Calculated properties

formula  symmetry  system  method  E_form [eV]
Au7CuIn2Sb2  C2/m  neutral gold antisite on the indium site (Au_In), 24-atom simulation cell, with respect to the elemental phases  DFT-PBEsol  1.1